Computed values

[HSE06 (partly with r2SCAN force constants) + T-matrix and Boltzmann transport] alpha-gallium oxide, F_i center, charge -1, no free-carrier scattering, 1e20 defects/cm³, averaged over directions (remark: the same calculation in r2SCAN missed its lab check on dopants that give free carriers; the defect's scattering is probably a little low): κ_L at 200 K = 22.2 W m⁻¹ K⁻¹, κ_L at 400 K = 10.0 W m⁻¹ K⁻¹, κ_L at 600 K = 6.69 W m⁻¹ K⁻¹
[HSE06 (partly with r2SCAN force constants) + T-matrix and Boltzmann transport] zinc-blende indium arsenide, Gd_In center, neutral, 1e20 defects/cm³ (remark: the same calculation in r2SCAN missed its lab check): κ_L at 200 K = 19.2 W m⁻¹ K⁻¹, κ_L at 400 K = 10.7 W m⁻¹ K⁻¹, κ_L at 600 K = 7.45 W m⁻¹ K⁻¹
[r2SCAN + T-matrix and Boltzmann transport] 4H-SiC [P63mc], Pd on C's site, 4H polytype, hexagonal (h) C site, neutral, 1e20 defects/cm³, averaged over directions (remark: this method missed its lab check): κ_L at 200 K = 202 W m⁻¹ K⁻¹, κ_L at 400 K = 107 W m⁻¹ K⁻¹, κ_L at 600 K = 77.8 W m⁻¹ K⁻¹